## C21H16O3 [P21]
r2SCAN+rVV10 shifted to the HSE06 gap results
index of refraction at 589 nm along a principal axis tilted 18° from a: 1.91
refractive index at 589 nm for light polarized along b: 1.93
n(589 nm) at 22° from c: 1.98

## Mn3Cr3V2O16 [P1]
r2SCAN+U shifted to the HSE06 gap results
nc(589 nm): 2.72
index of refraction at 589 nm for light polarized almost perpendicular to the ac-plane: 3.01
index of refraction at 589 nm along a principal axis tilted 5° from a: 4.05